DFT results

formula; symmetry; method; bulk modulus [GPa]
monoclinic Al8S3Te12; C2/c; r²SCAN+rVV10; 30